Computed values

1. BaAgCuS2 (space group P4/nmm): r²SCAN formation energy per atom -1.07 eV atom⁻¹
2. Eu3Ga2As4 (space group #15): GGA-PBE crystallographic density D_x 6.36 g/cc, cohesive energy per atom 3.43 eV atom⁻¹, electronic density of states at the Fermi level N(E_F) 0.18 per eV per atom [lab value: density 6.327 g/cm³ (monoclinic, single crystal, 200 K, calculated from X-ray cell)]
3. V3P3N8 (space group #166), nonmagnetic calculation: GGA-PBE cell volume per atom 8.8 Å³/atom
4. IrBe5 (space group #216): the RPA on formation and cohesion (on PBEsol's orbitals) compound formation energy from RPA total energies -0.42 eV atom⁻¹